Calculated properties

Q: What does HSE give for neutral V<sub>Sr</sub> (11-fold site) in Sr<sub>6</sub>PtBi<sub>2</sub> [#189] (27-atom simulation cell)?
A: The electronic density of states near the Fermi level (within about 0.4 eV) is 0.509 states/eV per atom.

Q: What does r2SCAN+D3(BJ) give for Ni<sub>2</sub>Nb<sub>4</sub>S<sub>8</sub>TeSe<sub>3</sub> [#1]?
A: The mean atomic volume is 20.1 Å³ per atom.

Task: estimate the HSE result for a neutral Al-on-Ga antisite (6-fold site) in InGa2Al2N5 [I4mm] (50-atom cell).
Answer: calculated widest gap in the density of states around E<sub>F</sub> 1.721 eV and calculated E<sub>LUMO</sub> − E<sub>HOMO</sub> 1.721 eV

Q: What does r²SCAN give for Sb<sub>Te</sub> (next to 3 Cd and 1 Zn) in CdZn<sub>4</sub>Se<sub>2</sub>Te<sub>3</sub> [#8] (substituted fraction x = 1/9)?
A: The unit-cell edge length a is 7.322 Å, the cell length b is 4.231 Å, the c is 17.78 Å, the average nearest-neighbor distance at the 4-coordinate dopant site is 2.688 Å and the lattice volume change on a per-atom basis is -0.390 %.

Task: estimate the HISS+SOC result for Sc<sub>2</sub>Pt<sub>2</sub>Ga (100) [#71] (4.2 Å thick).
Answer: calculated band gap 0.00 eV

Task: estimate the HSE result for the (11-20) surface of Ba2PtCu [R3m] (8.9 Å film).
Answer: electronic density of states near the Fermi level (within about 0.2 eV) 0.711 states/eV per atom

Q: What does r²SCAN give for S<sub>N</sub> in Sr<sub>4</sub>N<sub>2</sub>HBr [#166] (substituted fraction x = 1/8)?
A: The energy of substitution is -1.37 eV.

Q: What does HISS give for the (0001) surface of Ba3RhC3N3 [P63/m] (11.5 Å film)?
A: The calculated minimum direct band gap is 0.467 eV.